Calculated properties

Calculations on a short-circuited CoSi$_{2}$(001)/Hf$_{0.5}$Zr$_{0.5}$O$_{2}$(001)/CoSi$_{2}$(001) capacitor with a ferroelectric Pca2_1 film and Si-terminated electrodes (8 cation planes thick, ordered alloy, fluorite-type CoSi2 strained to fit the film, abrupt single-domain model, polarization counted from cubic fluorite, with 1/2 F added for each outermost cation at its top interface, polarized away from the top interface) with PBEsol with a finer k-mesh on r²SCAN+rVV10 geometries (remark: the same calculation in HSE06 missed its lab check; the electrode is strained by up to 5.1%; an electrode reconstructed) yield an n-type SBH (polarization away from the interface) of 1.28 eV, a Schottky barrier for electrons Φ$_{Bn}$ (P toward the contact) of 1.33 eV, a p-type Schottky barrier with polarisation pointing away from the interface of 2.74 eV and a φ$_{Bp}$ at the interface where P points from the film into the electrode of 2.68 eV.
With binary-encounter-Bethe (BEB) theory on G0W0 levels//ωB97X-D3(BJ), we obtain for gaseous SnCl3(hfac) (name: trichloro(hexafluoroacetylacetonato)tin) (remark: not checked against measurements) a total electron impact ionisation cross-section at 100 eV of 29.7 Å², a total electron impact ionisation cross-section at 200 eV of 25.2 Å², a total electron impact ionisation cross-section at 500 eV of 15.7 Å² and a total electron impact ionisation cross-section at 1000 eV of 9.74 Å².
Calculations on the aqueous cleavage of the Ge-Si bond of Ge(SiH3)(OH)F-SiH3 (a cluster model of SiGe) by OH⁻ (3 further explicit waters, etchant at 1 mol/L, associative path) with r²SCAN-D4/SMD//B3LYP-D4 (remark: this method missed its lab check; ωB97M-V's barriers for Ge and SiGe are far above those from measured etch rates) yield a largest free energy barrier at 25 °C measured from the reactants or any preceding minimum of 85.6 kJ mol⁻¹ and a base-10 logarithm of the per-bond Eyring rate in s⁻¹ at 25 °C and an etchant concentration of 1 mol L⁻¹ of -2.2.
With r²SCAN+rVV10, we obtain for the m-ZrO$_{2}$($\bar{1}$11)-supported W_4 cluster (bare support) (best structure from the search, no reaction with the substrate) (remark: this method missed its lab check; rests on an intact structure that is metastable against reacting with the surface) an average adatom–adatom binding energy per atom of the cluster, isolated-adatom reference (positive = attractive) of 2.69 eV, an E_(N−1) + E$_{1}$ − E$_{N}$ (adsorbed clusters and isolated adatom) of 4.14 eV and a ΔE of fission into supported clusters of size 2 and 2 of 4.82 eV.
Calculations on a surface O atom (bonded to 3 Zn, and to Ga of the adsorbate; 0.1 Å above the adsorbate-free surface's top heavy atom; one of 2 alike) beside the adsorbed product of the step GaMe3 → GaMe2* + Me* on bare w-ZnO(10$\bar{1}$0) (surface concentration Γ = 0.75 nm⁻²) with PBEsol ΔSCF on r²SCAN+rVV10 geometries (remark: its lab check passed, but had no case like this; the product may have lower forms) yield an E$_{B}$(O 1s) (adsorbate-free surface E$_{vac}$ = 0, calibrated to one experimental line) of 535.43 eV and an O 1s CLS relative to the substrate component of -0.19 eV.
Calculations on Na on Mg's site in MgO in Fm-3m (net spin 1 μB at charge 0 and 0 μB at charge -1) with HISS (remark: such values missed their lab check) yield an effective phonon energy ħΩ in charge state 0, along the 0/-1 configuration coordinate of 57 meV, a Franck–Condon relaxation energy in charge state -1 after a vertical transition from charge state 0 of 1.49 eV, a S$_{HR}$ in charge state -1, from the geometry of charge state 0 of 21, an effective phonon energy ħΩ in charge state -1, along the 0/-1 configuration coordinate of 64 meV and a photoluminescence linewidth at 0 K for recombination of a conduction-band electron with the defect in charge state 0 of 0.76 eV.
With PBE0-D3(BJ)//ωB97X-D3(BJ), we obtain for the protonolysis reaction GaFI$_{2}$(g) + HI(g) → GaI$_{3}$(g) + HF(g) (remark: the same calculation in ωB97M-V missed its lab check on activation energies) a ΔH‡ (298 K, singlet path, vs. separated reactants) of -22.2 kJ mol⁻¹.
Calculations on the etch step *NbF + *F → NbF2(g) (the Nb is an adatom, and takes F from the terrace) on (110) surface of niobium carrying 3.3 F per nm² on the terrace (cell area 1.23 nm²) with RPBE//r²SCAN+rVV10 (remark: not checked against measurements; the open-shell product is less sure) yield a reaction energy of the product desorption step of 3.45 eV.